Calculated properties

[DFT-r2SCAN] monoclinic LiAu₃In in Cm, #8: magnetic moment = 0.00 μB/atom